DFT results

zincblende ZnO with 8.33% Y and 4.17% charge-compensating vacancies on the cation sublattice, stress-free, Zn42Y4O48 SQS supercell, one configuration; r²SCAN (remark: not checked against measurements); unit-cell parameter a 4.561 Å
B1-phase ZnO with Si occupying 4.17% of the cation sites and 4.17% of the cation sites vacant for charge compensation, stress-free, Zn44Si2O48 SQS supercell, one configuration; r2SCAN+rVV10 (remark: not checked against measurements); unit-cell parameter a 4.238 Å